Simulation summary

When LaEuNi2O6 [P4/mmm] is calculated with DFT (PBEsol), the volume is 10.6 Å³/atom.